When a neutral Se-on-In antisite defect (SeIn) in Ta2InSe2S2 (Cm) (calculated in a cell of 35 atoms) is calculated with r2SCAN+SOC, the mean density of states in a window of roughly ±0.4 eV centred on EF is 0.413 states/eV per atom.
When a neutral vacant Au site (VAu) in Au2In6Sn (P-3m1) (calculated in a cell of 36 atoms) is calculated with r2SCAN+D3(BJ), the mean density of states in a window of roughly ±0.4 eV centred on EF is 0.348 states/eV per atom.
We ran DFT-r2SCAN on the (11-20) surface of Rh3NiAl6 (P3m1) (4.1 Å film) and found that its E_surf is 1.75 J/m2.
We ran SevenNet-0 (machine-learned potential) on a neutral S interstitial in Y6As5S (C2/m) (36-atom cell, from the pure elements) and found that its formation enthalpy is 1.20 eV.
We ran DFT-r2SCAN on W substituting for Mo in VMoSb4 (Cm) (1 in 6) and found that its mean density of states in a window of roughly ±0.4 eV centred on EF is 0.478 states/eV per atom.
We ran DFT (LDA) on a neutral Mg interstitial in RbMgCl3 (Pm-3m) (40-atom cell, from the pure elements) (remark: doubtful: it includes the strain energy of another functional's geometry) and found that its formation enthalpy is 2.91 eV.
We ran DFT-PBEsol on Au substituting for Ni in IrNi (R-3m) (1 in 16) and found that its ΔE_sub is 0.88 eV.
We ran DFT-r2SCAN on Sc4SbS2 (Cmcm) and found that its volume is 20.4 Å3/atom.
When S substituting for P (next to 2 Al and 2 In) in In4Al2N3P3 (Cm) (1 in 9) is calculated with DFT-PBEsol, the mean density of states in a window of roughly ±0.4 eV centred on EF is 0.085 states/eV per atom.
When a neutral Ga interstitial in InGaNAs (Pmm2) (32-atom cell, from the pure elements) is calculated with DFT-HSE06 (remark: doubtful: it includes the strain energy of another functional's geometry), the formation enthalpy is 1.27 eV.
We ran PET-OMat-S (machine-learned potential) on a (110)-oriented V4Mo5 surface (I4/mmm) (film thickness 6.5 Å) and found that its E_surf is 2.72 J/m2.
When a neutral Bi vacancy in PbBiVO5 (P-1) (32-atom cell) is calculated with r2SCAN+rVV10, the total magnetic moment per cell is 1 μ_B and the largest local spin magnetic moment μ_spin is 0.223 μ_B.
When the (100) surface of tetragonal BaO2 (I4/mmm) (3.8 Å film) is calculated with DFT-r2SCAN, the CBM depth below vacuum is 1.07 eV.
When a (110)-oriented Fe2Nb2O7 surface (C2/m) (film thickness 10.0 Å) is calculated with PBEsol+DMFT, the largest long-lived d-shell local moment in the paramagnetic state is 3.837 μ_B and the largest unscreened (instantaneous) d-shell local moment is 3.861 μ_B.
We ran HSE06+BSE on PbCl2-type calcium fluoride and found that its binding energy Eb of the lowest-energy direct exciton is 1.330 eV, its excitation energy of the lowest-lying bright excitonic state is 8.465 eV and its RI at 589 nm (incl. excitons) is 1.560. In experiments on CaF2 (Fm-3m), the exciton binding energy is 1 eV (single crystal, from exciton peak to conduction band bottom, spectra accuracy about 0.6 eV, X-ray emission/quantum yield spectra) and the refractive index is 1.43 (mean index).
When a (11-20)-oriented Hf2ZrTiN4 surface (R-3m) (film thickness 7.9 Å) is calculated with PET-MAD-S 1.6 (machine-learned potential), the E_surf is 2.85 J/m2.
We ran DFT-PBEsol on a (110) film of Mn2CoZn (about 8 Å thick, with Ge for the outermost Zn) (remark: doubtful) and found that its mean nearest-neighbour distance is 2.386 Å, its separation of the outermost nuclei along the surface normal is 6.643 Å and its substituent–host nearest-neighbor distance in the film is 2.393 Å.
We ran DFT-PBEsol on a (11-20) film of KIrF6 (about 8 Å thick (on the ordered crystal's own axes), with Br for the outermost F) and found that its mean nearest-neighbour distance is 2.122 Å, its separation of the outermost nuclei along the surface normal is 8.017 Å and its substituent–host nearest-neighbor distance in the film is 2.357 Å.
When CaAg2TeSe4 (Imma) is calculated with r2SCAN+rVV10 (remark: doubtful: it includes the strain energy of another functional's geometry), the E_form is -0.57 eV atom⁻¹.
We ran DFT (LDA) on a Pb substitutional on Ge (PbGe) in Cd2GeAs4 (Pnma) (1/4 substitution) (remark: doubtful: it includes the strain energy of another functional's geometry) and found that its ΔE_sub is 0.75 eV.
When a (100)-oriented LaRhNiP2 surface (P4/nmm) (film thickness 12.2 Å) is calculated with TM, the work function is 3.81 eV.
When As substituting for Te (site 1 of 5) in Mg2Cd4SeTe5 (P3m1) (1 in 15) is calculated with DFT-r2SCAN (remark: doubtful: the moment doesn't fit the electron count, so bands are partly filled on this k-mesh), the total magnetic moment per cell is 0.525 μ_B and the largest local spin magnetic moment μ_spin is 0.100 μ_B.
When TaWAs2 (Amm2) is calculated with DFT-PBEsol, the E_form is -0.20 eV atom⁻¹.
When LaMo2Si2C (P4/mmm) is calculated with LDA (VWN), the mean density of states in a window of roughly ±0.4 eV centred on EF is 0.535 states/eV per atom.
We ran DFT-PBEsol on a Sb substitutional on Si (SbSi) in Sc2Rh5B2Si (P4/mbm) (1/4 substitution) and found that its ΔE_sub is 1.18 eV.
We ran DFT-PBEsol on a (100) film of PdCu8 (about 12 Å thick ({110} on the underlying cubic axes), with Au for the outermost Cu) and found that its work function is 5.06 eV.
When Co substituting for Ag in AgNCO (R-3) (8.33% Co) is calculated with PBEsol+DMFT, the largest long-lived d-shell local moment in the paramagnetic state is 1.953 μ_B and the largest unscreened (instantaneous) d-shell local moment is 2.040 μ_B.
We ran r2SCAN+D3(BJ)-ATM on an isolated sheet of SnSb3Te6 and found that its work function is 4.92 eV.
We ran DFT-PBEsol on V substituting for Nb in NbRu2Al (Fm-3m) (1 in 8) and found that its ΔE_sub is 0.21 eV.
When a neutral Mg-on-Ni antisite defect (MgNi) in MgRuNiAl (F-43m) (calculated in a cell of 32 atoms) is calculated with optB86b-vdW, the mean density of states in a window of roughly ±0.4 eV centred on EF is 0.390 states/eV per atom.
When a Pb substitutional on Si (PbSi) in La2AlSi (Pmc21) (1/8 substitution) is calculated with DFT-r2SCAN, the mean density of states in a window of roughly ±0.4 eV centred on EF is 0.832 states/eV per atom.
We ran MS1 on a (010) film of Zr2O (about 8 Å thick) and found that its work function is 3.73 eV.